α-cristobalite SiO2(101) with 4.9 single silanols per nm², band of the skeletal bend at CH bonded to two C (the lower in wavenumber of 2 such; one mode per cell) at the reacting site after the step O-H* + SiPh(OMe)3 → O-SiPh(OMe)2* + MeOH, 1.6 nm² cell | r2SCAN+rVV10 (remark: not checked against measurements; the product may have lower forms) | infrared intensity (per cell, field normal to the surface) 3.6 km/mol
hydroxylated m-HfO$_2$(001) (7.6 μ-OH per nm²), band of the skeletal bend at Hf bonded to six O (mixed with the skeletal bend at Mo bonded to Cl and five O; Mo-O stretch of O bonded to two Hf and Mo; one mode per cell) at the reacting site after the step O-H* + MoO2Cl2 → O-MoO2Cl* + HCl, 1.1 nm² supercell | PBEsol (remark: not checked against measurements; the product may have lower forms; less sure, as it couples to atoms that were held) | infrared intensity (per cell, field normal to the surface) 19 km/mol